{"compound": "clean (0001) surface of ruthenium", "system": "surface Ru atom (bonded to 9 Ru, and to 2 C of the adsorbate; 0.1 Å above the adsorbate-free surface's top heavy atom) beside intact adsorbed Pt(MeCp)Me3, 0.99 nm⁻² coverage", "method": "r2SCAN on r2SCAN+rVV10 geometries", "remark": "partly dissociated, with a bond stretched by over 18%; at best metastable, as a reacted form is lower", "ground-state Bader charge of Ru [e]": 0.12, "Bader charge of Ru with the core hole (hole charge included) [e]": -0.17}